With optB86b-vdW, we obtain for a freestanding sheet of hexagonal BP (P-6m2) (3 monolayers) an E_vac − E_VBM of 5.23 eV.